Calculated properties

Bi4PO4I (C2/m) by PBEsol (remark: doubtful: the gap is so narrow that the bands may be inverted) -> hole effective mass (harmonic mean over directions) 0.381 m₀
TaNbMo2Se8, nanosheet by LDA -> electron work function 5.72 eV